* beta-Si<sub>3</sub>N<sub>4</sub>, S substitutional on N, charge -3, on the N site with 3 Si at 1.73 to 1.74 Å, atom: S with 2 Si at 2.20 to 2.27 Å and 4 N at 2.64 to 2.81 Å, part of the defect: r²SCAN Bader charge of S (ground state) -1.39 e
* (CH3)2NNH2 adsorbed on Cu(111): r2SCAN+rVV10//rev-vdW-DF2 (remark: the same calculation in rev-vdW-DF2 missed its lab check) adsorption energy (negative if bound) -1.18 eV, formation energy (against CH4(g), NH3(g) and H2(g)) 2.57 eV
* a-InGaZnO<sub>4</sub> at a low density of 5.24 g/cm³, O atom (bonded to 2 Ga and 1 Zn at 1.83 to 1.96 Å), pristine, quenched model 7: r²SCAN (remark: such values missed their lab check; a learned potential made the glass) quadrupole coupling C_Q of ¹⁷O 5.02 MHz, field-gradient asymmetry η 0.70
* Nb–Ag pair (neutral atoms, isolated), energetically most favorable electronic state identified: scalar-relativistic r2SCAN energy of the next electron configuration found above the lowest (0.7 Å apart) 0.96 eV, energy of the next electron configuration found above the lowest (0.8 Å apart) 0.70 eV, energy of the next electron configuration found above the lowest (0.9 Å apart) 0.91 eV, energy of the next electron configuration found above the lowest (1 Å apart) 0.84 eV, energy of the next electron configuration found above the lowest (1.1 Å apart) 0.58 eV, energy of the next electron configuration found above the lowest (1.2 Å apart) 0.29 eV
* w-AlN, C substitutional on N, charge +1, spin 1, about C1 symmetry, nucleus: Al with 3 N at 1.84 to 1.87 Å and 1 C at 2.04 Å, 2.04 Å from the atom with the most spin: DD-PBE0 on HSE06 geometries (remark: the isotropic part lacks core polarization) isotropic ²⁷Al hyperfine coupling a -9.11 MHz, axial ²⁷Al hyperfine coupling b (A∥ = a + 2b) 6.52 MHz
* Ti-for-S substitution in a freestanding 2H-phase WS<sub>2</sub> monolayer: dielectric-dependent range-separated hybrid r2SCAN most stable charge with Fermi level in mid gap 0.00 e, highest stable charge 1 e, lowest stable charge -1 e
* clean Ge(111)-2×2 adatom surface, reaction Si2H6(g) → SiH3* + SiH3* (dissociative adsorption; SiH3 goes to the Ge adatom and SiH3 to the Ge rest atom) at an adatom and the nearest rest atom (bare Ge and bare Ge), slab model with a 1.66 nm² lateral cell: r2SCAN+rVV10 (remark: not checked against measurements) adsorption energy before reaction (negative if bound) -0.35 eV, reaction energy (from the separated reactants to the product) -1.31 eV
* Σ55 (9-52)[11-2] symmetric tilt grain boundary in bcc Mo: PBEsol + Landauer transport (remark: the same calculation in r2SCAN missed its lab check) specific resistance 0.943 fΩ m², mean electron reflection probability 54.0 %, Landauer conductance per area 0.5727 ×10¹⁵ S/m²
* Y–Gd co-doped polar o-phase ZrO<sub>2</sub> (Pca2_1) with Y on 6.25% and Gd on 6.25% of cation sites, compensated by vacancies on 3.12% of O sites, 0 GPa, Zr<sub>28</sub>Y<sub>2</sub>Gd<sub>2</sub>O<sub>62</sub> quasirandom supercell, single configuration, single domain, 1-axis on the long axis, 3-axis on the polarization vector as defined from cubic fluorite: HSE06 (remark: not checked against measurements; a more distorted form of the stress-free polar phase is lower) piezoelectric constant e33 -0.72 C/m², piezoelectric constant e31 -0.67 C/m², piezoelectric constant e32 -1.06 C/m², piezoelectric constant e15 -0.05 C/m², piezoelectric constant e24 0.71 C/m²
* clean Si(001)-(2×1) surface, band of the As-H stretch of AsH2 bonded to Ge (the lower in wavenumber of 2 such; one mode per cell) at the reacting site after the step AsH3(g) → AsH2* + H* (at neighbouring atoms of two dimers in one row (bare Ge and bare Ge)), computational cell 2.4 nm² in area: PBEsol (remark: not checked against measurements; the product may have lower forms; rough, from few k-points) infrared intensity (per cell, summed over both in-plane directions) 3.2 km/mol
* bare W(110), reaction Hacac → acac* + H* (by O-H scission; Hacac = acetylacetone (enol)), 1.13 nm² cell: rev-vdW-DF2//r2SCAN+rVV10 (remark: not checked against measurements) reaction energy (from the separated reactants to the adsorbed products) -3.84 eV
* am-In<sub>2</sub>O<sub>3</sub>, In atom (bonded to 5 O; 3.74 Å from the defect) at an O vacancy holding one H (charge +1; as H on metal; the missing O was bonded to 3 In; nearest metals In at 1.9 Å, In at 2.3 Å, In at 2.4 Å, In at 3.4 Å and In at 4.0 Å): HSE06 on r2SCAN geometries (remark: such values missed their lab check, which had only other elements; a learned potential made the glass) quadrupole coupling C_Q of ¹¹⁵In -92 MHz